Computed values

reaction 29/4 Ni2Si(s) + NiCp(NO)(g) → 1/2 Ni31Si12(s) + 1/4 Si3N4(s) + 1/2 SiO2(s) + 15/4 C(s) + 5/4 CH4(g) by optB88-vdW//rev-vdW-DF2 (remark: this method missed its lab check, putting depositions too far uphill) → electronic reaction energy -7.83 eV, reaction free energy with each gas at 1 bar (200 °C) -7.61 eV, reaction free energy with each gas at 1 bar (300 °C) -7.56 eV, reaction free energy with each gas at 1 bar (400 °C) -7.50 eV
reaction Ta(N(CH3)2)5(g) + 3 Al(C2H5)3(g) → Al3Ta(s) + 5 CH3NCH2(g) + 9/2 C2H4(g) + 9/2 C2H6(g) + 5/2 H2(g) by r2SCAN+rVV10//rev-vdW-DF2 (remark: this method missed its lab check, putting depositions too far uphill) → electronic reaction energy 7.08 eV, reaction free energy with each gas at 1 bar (200 °C) -2.14 eV, reaction free energy with each gas at 1 bar (300 °C) -3.83 eV, reaction free energy with each gas at 1 bar (400 °C) -5.50 eV
the reaction Ni(Me-amd)2(g) → Ni(s) + 2 CH3NC(CH3)NCH2(g) + H2(g), Me-amd: N,N'-dimethylacetamidinate by RPBE//rev-vdW-DF2 (remark: this method missed its lab check, putting depositions too far uphill) → electronic reaction energy 1.48 eV, reaction free energy with each gas at 1 bar (200 °C) -0.24 eV, reaction free energy with each gas at 1 bar (300 °C) -0.53 eV, reaction free energy with each gas at 1 bar (400 °C) -0.83 eV
reaction Rh(C2H4)2(acac)(g) → Rh(s) + 7/2 C2H4(g) + 2 CO(g) + 1/2 H2(g), acac: acetylacetonate by rev-vdW-DF2 (remark: this method missed its lab check, putting depositions too far uphill) → electronic reaction energy 3.66 eV, reaction free energy with each gas at 1 bar (200 °C) -0.50 eV, reaction free energy with each gas at 1 bar (300 °C) -1.27 eV, reaction free energy with each gas at 1 bar (400 °C) -2.03 eV
the reaction MoH2(EtCp)2(g) + 2 NH3(g) → Mo(s) + 6 C2H4(g) + 2 HCN(g) by optB88-vdW//rev-vdW-DF2 (remark: this method missed its lab check, putting depositions too far uphill) → electronic reaction energy 6.14 eV, reaction free energy with each gas at 1 bar (200 °C) 1.58 eV, reaction free energy with each gas at 1 bar (300 °C) 0.71 eV, reaction free energy with each gas at 1 bar (400 °C) -0.15 eV
the reaction IrCl(CO)3(g) + 1/2 chd(g) → Ir(s) + 1/2 C6H6(g) + 3 CO(g) + HCl(g), chd: 1,3-cyclohexadiene by r2SCAN+rVV10//rev-vdW-DF2 (remark: this method missed its lab check, putting depositions too far uphill) → electronic reaction energy 1.96 eV, reaction free energy with each gas at 1 bar (200 °C) -0.19 eV, reaction free energy with each gas at 1 bar (300 °C) -0.58 eV, reaction free energy with each gas at 1 bar (400 °C) -0.98 eV
reaction Ru(tmm)(CO)3(g) + 3 O2(g) → Ru(s) + 2 CO2(g) + 5 CO(g) + 3 H2(g), tmm: trimethylenemethane by optB88-vdW//rev-vdW-DF2 (remark: this method missed its lab check, putting depositions too far uphill) → electronic reaction energy -7.35 eV, reaction free energy with each gas at 1 bar (200 °C) -11.97 eV, reaction free energy with each gas at 1 bar (300 °C) -12.78 eV, reaction free energy with each gas at 1 bar (400 °C) -13.60 eV
reaction NbCp(CO)4(g) + 2 SiHCl3(g) + 17/6 H2(g) → NbSi2(s) + 5/3 CH3CCH(g) + 4 CO(g) + 6 HCl(g) by RPBE//rev-vdW-DF2 (remark: this method missed its lab check, putting depositions too far uphill) → electronic reaction energy 7.92 eV, reaction free energy with each gas at 1 bar (200 °C) 3.45 eV, reaction free energy with each gas at 1 bar (300 °C) 2.56 eV, reaction free energy with each gas at 1 bar (400 °C) 1.69 eV
the reaction TiBr4(g) + 3/2 Si2H6(g) → TiSi(s) + 2 SiBr2(g) + 9/2 H2(g) by RPBE//rev-vdW-DF2 (remark: this method missed its lab check, putting depositions too far uphill) → electronic reaction energy 2.82 eV, reaction free energy with each gas at 1 bar (200 °C) 0.34 eV, reaction free energy with each gas at 1 bar (300 °C) -0.12 eV, reaction free energy with each gas at 1 bar (400 °C) -0.59 eV
the reaction Ni(tmeda)Cl2(g) + 3/2 Si2H6(g) → NiSi2(s) + tmeda(g) + SiCl2(g) + 9/2 H2(g), tmeda: tetramethylethylenediamine by optB88-vdW//rev-vdW-DF2 (remark: this method missed its lab check, putting depositions too far uphill) → electronic reaction energy -0.73 eV, reaction free energy with each gas at 1 bar (200 °C) -3.37 eV, reaction free energy with each gas at 1 bar (300 °C) -3.86 eV, reaction free energy with each gas at 1 bar (400 °C) -4.35 eV
reaction Ni(CH2CHCH2)Cp(g) + SiH4(g) → NiSi(s) + 8/5 CpH(g) + 11/5 H2(g) by optB88-vdW//rev-vdW-DF2 (remark: this method missed its lab check, putting depositions too far uphill) → electronic reaction energy -1.28 eV, reaction free energy with each gas at 1 bar (200 °C) -2.37 eV, reaction free energy with each gas at 1 bar (300 °C) -2.57 eV, reaction free energy with each gas at 1 bar (400 °C) -2.78 eV
reaction Ru(acac)3(g) + 6 Al(C2H5)3(g) → RuAl6(s) + 3 CH3CHCHC(CH3)O(g) + 27/2 C2H4(g) + 9/2 C2H6(g) + 3 H2O(g), acac: acetylacetonate by rev-vdW-DF2 (remark: this method missed its lab check, putting depositions too far uphill) → electronic reaction energy 5.47 eV, reaction free energy with each gas at 1 bar (200 °C) -6.52 eV, reaction free energy with each gas at 1 bar (300 °C) -8.83 eV, reaction free energy with each gas at 1 bar (400 °C) -11.10 eV
MoBr₄(g) + 4 SiH₄(g) → MoSi₂(s) + 2 SiBr₂(g) + 8 H₂(g) by rev-vdW-DF2 (remark: this method missed its lab check, putting depositions too far uphill) → electronic reaction energy -1.43 eV, reaction free energy with each gas at 1 bar (200 °C) -4.36 eV, reaction free energy with each gas at 1 bar (300 °C) -4.91 eV, reaction free energy with each gas at 1 bar (400 °C) -5.47 eV
the reaction 13/15 Al3Ta(s) + TaBr5(g) → 14/15 Ta2Al(s) + 5/3 AlBr3(g) by optB88-vdW//rev-vdW-DF2 (remark: this method missed its lab check, putting depositions too far uphill) → electronic reaction energy -0.70 eV, reaction free energy with each gas at 1 bar (200 °C) -1.34 eV, reaction free energy with each gas at 1 bar (300 °C) -1.46 eV, reaction free energy with each gas at 1 bar (400 °C) -1.59 eV
reaction Co(iPr-dad)2(g) + 2 SiH4(g) → CoSi2(s) + 8/3 CH3CCH(g) + 2 CH3CN(g) + C2H4(g) + 2 HCN(g) + 26/3 H2(g), iPr-dad: 1,4-diisopropyl-1,4-diazabutadiene by RPBE//rev-vdW-DF2 (remark: this method missed its lab check, putting depositions too far uphill) → electronic reaction energy 8.18 eV, reaction free energy with each gas at 1 bar (200 °C) -2.93 eV, reaction free energy with each gas at 1 bar (300 °C) -4.88 eV, reaction free energy with each gas at 1 bar (400 °C) -6.84 eV
reaction WOF4(g) + 5 SiH4(g) → WSi2(s) + 2 SiF2(g) + SiO(g) + 10 H2(g) by RPBE//rev-vdW-DF2 (remark: this method missed its lab check, putting depositions too far uphill) → electronic reaction energy 0.73 eV, reaction free energy with each gas at 1 bar (200 °C) -3.64 eV, reaction free energy with each gas at 1 bar (300 °C) -4.46 eV, reaction free energy with each gas at 1 bar (400 °C) -5.31 eV